Simulation summary

At the PBEsol level, NbN (space group Fm-3m) (remark: doubtful: it includes the strain energy of another functional's geometry) shows a ΔE relative to the WC-type structure of 163.6 meV per atom.